First-principles data

We ran r2SCAN with HSE06 band edges on a Nb3Sc/SiO2 stack (remark: a learned potential made the glass; doubtful) and found that its p-type SBH is 5.661 eV.